Q: What does HSE06 give for cubic Mg₈SiGe₃ [Pm-3m]?
A: The theoretical maximum bandgap in the neighbourhood of the Fermi energy is 0.486 eV and the theoretical energy separation between the highest filled and lowest empty states is 0.486 eV.

Task: estimate the GGA-PBE result for the (010) face of monoclinic GaAlB₂N₄ [Cm] (film thickness 5.7 Å) (remark: doubtful: it includes the strain energy of another functional's geometry).
Answer: surface energy σ 1.01 J m⁻²

Task: estimate the GGA-PBE result for orthorhombic gallium tantalate (GaTaO₄) [Pmc2₁].
Answer: cell length a 3.034 Å, unit-cell edge length b 5.000 Å, lattice parameter c 9.989 Å, density ρ 6.896 g/cm^3, mean nearest-neighbour (NN) spacing 1.953 Å and shortest nearest-neighbor distance 1.940 Å

Task: estimate the GGA-PBE result for HfZrTiN3 [C2].
Answer: cell volume per atom 11.2 Å^3/atom

Q: What does HSE06 give for orthorhombic BaSrZr₂O₆ [Cmcm]?
A: The theoretical bandgap energy is 4.95 eV.

Task: estimate the MACE-MPA-0 (machine-learned potential) result for monoclinic InGaAlSb₂As [C2].
Answer: cell volume per atom 29.6 Å^3/atom

Q: What does GLLB-SC give for corundum-type gallium oxide?
A: The theoretical bandgap energy is 4.39 eV.
Experiment gives it a band gap of 5.1 eV (α, corundum).

Task: estimate the rev-vdW-DF2 result for a two-dimensional structure of orthorhombic thallium fluoride [Pbcm] (3 ML).
Answer: IP 5.83 eV